Computed values

r2SCAN+rVV10 run on bilayer of α-In2Se3-type Al2Te3 (fourfold side down) sliding from AbBcA BcCaB to AbBcA CaAbC stacking, sites labeled bottom to top, uppercase for anions and lowercase for cations (remark: not checked against measurements; rough, as the gap is nearly or fully closed) finished: change in the electrostatic potential step (vacuum above minus below) = 17.2 mV, switchable 2D polarization (half the magnitude of the change in the vertical dipole per area) = 0.076 pC/m, interlayer binding energy (in AbBcA BcCaB stacking) = 15.51 meV/Å², peak interlayer shear stress (out of AbBcA BcCaB stacking) = 285 MPa